Calculated properties

Q: What does r2SCAN on HSE06 geometries give for H in an interstitial position complexed with an As monovacancy (H(i)–V(As)) in GaAs (charge +1, spin 1/2, about Cs symmetry, nucleus: As with 4 Ga at 2.44 to 2.46 Å, 2.46 Å from the atom with the most spin) (remark: this charge is never the stable one)?
A: The quadrupole coupling constant e²qQ/h of ⁷⁵As is 17.8 MHz and the Voronoi spin population of the atom is 0.071 electrons.